[r2SCAN+rVV10] TiTaCo2Al4 [P4mm], neutral Co on the Al site (next to 4 Co and 4 Ta), 32-atom host supercell: near-Fermi-level density of states (DOS, window half-width ≈ 0.4 eV) = 0.637 states/eV per atom, spin polarization near EF = 8.31 %, total magnetization of the cell = 4.267 μB, largest on-site spin moment = 1.671 μB
[OFR2] Co9Se8 [I4/mmm]: near-Fermi-level density of states (DOS, window half-width ≈ 0.4 eV) = 0.539 states/eV per atom
[HSE06] ScCoTiSi2 [C2/m], Mn at the Co position, sublattice concentration 1/6: near-Fermi-level density of states (DOS, window half-width ≈ 0.4 eV) = 0.345 states/eV per atom
[PBEsol] PdPtAg7 [P-6]: near-Fermi-level density of states (DOS, window half-width ≈ 0.4 eV) = 0.352 states/eV per atom, enthalpy of mixing ΔH_mix from the P-62m end members Pd2Ag7 and Pt2Ag7 = -0.614 meV/atom
[HSE06] BaCa4Zn [P4/mmm]: near-Fermi-level density of states (DOS, window half-width ≈ 0.4 eV) = 0.929 states/eV per atom
[vdW-DF3-opt1] Mn5Si3-type Zr5Si3 [P63/mcm]: near-Fermi-level density of states (DOS, window half-width ≈ 0.4 eV) = 0.540 states/eV per atom
[r2SCAN+rVV10] CuAu-type NiPt, W at the Pt position, sublattice concentration 1/16: near-Fermi-level density of states (DOS, window half-width ≈ 0.4 eV) = 1.028 states/eV per atom, spin polarization near EF = -49.96 %, total magnetization of the cell = 15.95 μB, largest on-site spin moment = 0.892 μB
[PBEsol] Sr2PdIn2Sn4 [I4/mmm]: near-Fermi-level density of states (DOS, window half-width ≈ 0.4 eV) = 0.477 states/eV per atom
[r2SCAN+SOC] Si11C3 [Cm], Sn at the Si position (site 7 of 11), sublattice concentration 1/33: near-Fermi-level density of states (DOS, window half-width ≈ 0.4 eV) = 0.136 states/eV per atom
[HSE06] HfNb2N3 [P-6m2], H at the N position (site 1 of 3), sublattice concentration 1/24: near-Fermi-level density of states (DOS, window half-width ≈ 0.4 eV) = 0.225 states/eV per atom
[r2SCAN] rock-salt titanium(IV) carbide [Fm-3m], Lu at the Ti position, sublattice concentration 1/16: near-Fermi-level density of states (DOS, window half-width ≈ 0.4 eV) = 0.152 states/eV per atom
[r2SCAN] A15 Nb3Ir, Bi at the Ir position, sublattice concentration 1/8: near-Fermi-level density of states (DOS, window half-width ≈ 0.4 eV) = 0.768 states/eV per atom
[HSE06] TiAl3 (titanium trialuminide) [C2/m], Zr at the Ti position, sublattice concentration 1/9: near-Fermi-level density of states (DOS, window half-width ≈ 0.4 eV) = 0.367 states/eV per atom
[MS1] TaV5C6 [C2/m]: near-Fermi-level density of states (DOS, window half-width ≈ 0.4 eV) = 0.521 states/eV per atom
[HSE06] SrWGaO5 [C2/c], Nb at the W position, sublattice concentration 1/4: near-Fermi-level density of states (DOS, window half-width ≈ 0.4 eV) = 0.185 states/eV per atom
[PBEsol] Sc4SbTe3 [Cmmm], neutral Sb vacancy, 32-atom host supercell: near-Fermi-level density of states (DOS, window half-width ≈ 0.4 eV) = 0.640 states/eV per atom
[r2SCAN+SOC] PtIn2 [Fm-3m], Sc at the In position, sublattice concentration 1/16: near-Fermi-level density of states (DOS, window half-width ≈ 0.4 eV) = 0.425 states/eV per atom
[LDA] Mn2Fe3Pt2Ni3 [P4mm] (remark: not the ground state): near-Fermi-level density of states (DOS, window half-width ≈ 0.4 eV) = 1.222 states/eV per atom, spin polarization near EF = -36.21 %, largest on-site spin moment = 3.381 μB
[r2SCAN] V7Ru [Im-3m], neutral V-on-Ru antisite, 32-atom cell: near-Fermi-level density of states (DOS, window half-width ≈ 0.4 eV) = 1.315 states/eV per atom
[PBEsol] ZrTaNb9 [Cm]: near-Fermi-level density of states (DOS, window half-width ≈ 0.4 eV) = 1.422 states/eV per atom, enthalpy of mixing ΔH_mix from the C2/m end members Ta2Nb9 and Zr2Nb9 = 6.565 meV/atom
[HSE06] HfZrCS [P-3m1], Se at the S position, sublattice concentration 1/8: near-Fermi-level density of states (DOS, window half-width ≈ 0.4 eV) = 0.174 states/eV per atom
[r2SCAN+SOC] NbMo3C4 [Fmm2]: near-Fermi-level density of states (DOS, window half-width ≈ 0.4 eV) = 0.375 states/eV per atom
[r2SCAN] Sr2Pt4Zn3Ga [C222], Au at the Zn position (4-fold site), sublattice concentration 1/9: near-Fermi-level density of states (DOS, window half-width ≈ 0.4 eV) = 0.307 states/eV per atom
[PBEsol] CoCuIn3 [P3m1], Al at the In position (next to 3 Co and 3 Cu), sublattice concentration 1/18: near-Fermi-level density of states (DOS, window half-width ≈ 0.4 eV) = 0.418 states/eV per atom
[r2SCAN+D3(BJ)-ATM] Ta6Nb2CN3 [P2/m], neutral Ta on the Nb site, 24-atom host supercell: near-Fermi-level density of states (DOS, window half-width ≈ 0.4 eV) = 0.396 states/eV per atom
[HSE06] La2Ni3Zn5 [P-4m2]: near-Fermi-level density of states (DOS, window half-width ≈ 0.4 eV) = 0.442 states/eV per atom
[optB86b-vdW] Mg6ZnGa [Amm2]: near-Fermi-level density of states (DOS, window half-width ≈ 0.4 eV) = 0.384 states/eV per atom
[PBEsol] CrTiWN3 [P3m1], neutral interstitial O, 24-atom host supercell (remark: doubtful): near-Fermi-level density of states (DOS, window half-width ≈ 0.4 eV) = 0.489 states/eV per atom, spin polarization near EF = 4.92 %, total magnetization of the cell = 1.136 μB, largest on-site spin moment = 1.025 μB
[r2SCAN+SOC] A15 V3Pd: near-Fermi-level density of states (DOS, window half-width ≈ 0.4 eV) = 1.268 states/eV per atom
[TM] Sc4SiAsS2 [P2/m], neutral As vacancy, 32-atom cell: near-Fermi-level density of states (DOS, window half-width ≈ 0.4 eV) = 0.344 states/eV per atom
[r2SCAN] Ba3YNb2O9 [P-3m1], neutral native Nb interstitial, 30-atom host supercell: near-Fermi-level density of states (DOS, window half-width ≈ 0.4 eV) = 0.199 states/eV per atom
[r2SCAN] Ca3Mg7Zn2 [R-3m], Ag substituting for Zn, 1 in 8: near-Fermi-level density of states (DOS, window half-width ≈ 0.4 eV) = 0.548 states/eV per atom